Calculated properties

Crystal, Symmetry, Theory, Result
C17H16N2, P-1, r2SCAN+rVV10, bulk modulus B0 12 GPa
PdPb2, I4/mcm, DFT-r2SCAN, D(EF) 0.50 per eV per atom
K2BaCaSb2, Pmc21, r2SCAN+rVV10, valence-band separation Ev1 − Ev2 0.00 eV
Pd4Cu3Zn2, P-3m1, DFT-r2SCAN, interband part of Im ε(ω) at a photon energy of 0.5 eV 28; interband part of Im ε(ω) at a photon energy of 0.75 eV 11; interband part of Im ε(ω) at a photon energy of 1 eV 13; interband part of Im ε(ω) at a photon energy of 1.25 eV 26; interband part of Im ε(ω) at a photon energy of 1.5 eV 26; interband part of Im ε(ω) at a photon energy of 2 eV 14
Na3Cd2OsO6, C2/m, DFT-r2SCAN, mean atomic volume 12.4 Å^3/atom
BeCdSn2As4, I-4, r2SCAN+rVV10, in-plane (ab) hole effective mass 0.29 m_e; c-axis hole effective mass 0.37 m_e
Zr3MnGa3, C2/m, DFT-r2SCAN, Zr 4d contribution to N(EF) in states per eV per Zr atom 0.71; Mn 3d contribution to N(EF) in states per eV per Mn atom 0.46; Ga 4s contribution to N(EF) in states per eV per Ga atom 0.009; Ga 4p contribution to N(EF) in states per eV per Ga atom 0.16
BaSr7Nb8O24, Pm-3m, DFT-r2SCAN, stiffness matrix element C11 334 GPa; stiffness matrix element C12 98.4 GPa; stiffness matrix element C44 70.7 GPa